DFT results

Compound, Space group, Case, Method, Remark, Result
diamond cubic Si, Fd-3m, "Te on Si's site next to interstitial F, charge 0, spin 1/2, about C3v symmetry, nucleus: Si with 3 Si at 2.34 Å and 1 Te at 2.61 Å, with the most spin, mean of 3 alike", r²SCAN on HSE06 geometries, the cell is far too small for this state; sensitive to the k-mesh; the isotropic part lacks core polarization, A_iso(²⁹Si) -11.8 MHz; axial component b of the ²⁹Si hyperfine tensor (A∥ = a + 2b) -6.57 MHz
OH-terminated α-cristobalite SiO2(101) bearing 4.9 single Si–OH groups per square nanometer, -, "surface O atom (bonded to Si, and to Sb of the adsorbate; 0.4 Å below the adsorbate-free surface's top heavy atom) beside the adsorbed product of the step O-Sb(NMe2)2* + H2S → O-Sb(NMe2)(SH)* + HNMe2 (earlier: Sb(NMe2)3 binds at O-H and loses NMe2 as HNMe2), coverage 0.61 × 10¹⁴ cm⁻²", r²SCAN on r²SCAN+rVV10 geometries, "the product may have lower forms; less sure, as electrons probably drifted into a level that the hole pulls down", "net Bader charge of the core-ionized oxygen atom, core-hole charge included -0.86 e"
reaction SiHCl3* → SiCl3* + H* on Si-terminated NbSi2(10-12) precovered with 3.9 CH3O per nm², -, A = 1.53 nm², optB88-vdW//rev-vdW-DF2, the same calculation in rev-vdW-DF2 missed its lab check on clean surfaces' barriers; it may split as it lands; the saddle is mainly another motion than the bond's breaking, transition-state energy relative to the adsorbed reactant 0.27 eV
single Zn atom adsorbed on monolayer hexagonal BN, -, -, transition-state theory on HSE06//r²SCAN+rVV10, "the same calculation in r2SCAN+rVV10 missed its lab check on barriers; a barrier under about 0.01 eV isn't resolved; the prefactor is assumed, and may be tenfold off; only a scale, as the barrier is under 3 kT", Γ_hop per path in the easiest direction at 25 °C 5.5e+12 s⁻¹; Γ_hop per path in the easiest direction at 100 °C 7.1e+12 s⁻¹; Γ_hop per path in the easiest direction at 250 °C 1e+13 s⁻¹; Γ_hop per path in the easiest direction at 400 °C 1.3e+13 s⁻¹
"Cl_i in a melt-quenched a-InGaZnO4 model, dT/dt = -270 K/ps during the quench", -, "site where it sits as a chloride ion in charge state -1, Cl bonded to two In atoms at 2.53 and 2.71 Å, EF at the CBM, relative to ½Cl2", r2SCAN, a learned potential made the glass; not checked against measurements; one site in one model, "E_form, charge state -1 -1.89 eV"
bare Mo(110), -, "band of the bend of CH bonded to two C and two Mo (mixed with the bend of CH bonded to two C and Mo; skeletal bend at CH bonded to two C and two Mo; the highest in wavenumber of 3 such; one mode per cell) at the reacting site after the step aniline → NHPh* + H* (aniline dissociates at a bond to H), 1.1 nm² cell", r²SCAN+rVV10, such values missed their lab check in r2SCAN+rVV10; the product may have lower forms, harmonic vibrational frequency 996 cm-1
molybdenum monocarbide, "P-6m2, No. 187", interstitial Ga diffusion, optB86b-vdW on r²SCAN geometries, not checked against measurements, "migration energy in the (001) plane 1.27 eV; upper bound on the migration barrier for three-dimensional diffusion 4.42 eV; transition-state solution energy of Ga, highest saddle, vs. elemental bulk Ga 8.35 eV"
clean (0001) surface of β-Si3N4, -, "Co atom (bonded to 4 C and Co, and to N and Si of the surface) of intact adsorbed dicobalt hexacarbonyl tert-butylacetylene, coverage 0.67 × 10¹⁴ cm⁻²", r²SCAN ΔSCF on r²SCAN+rVV10 geometries, "its lab check passed, but had no case like this; the surface is metastable, as it has a lower form; partly dissociated, with a bond stretched by over 18%; its calibration, in a metal, may not carry over; at best metastable, as a reacted form is lower; a bond of the surface opens; less sure for a transition metal in a compound", binding energy Eb of the cobalt 2p3/2 level with respect to the vacuum level of the surface without adsorbates (calibrated to one measured line) 785.40 eV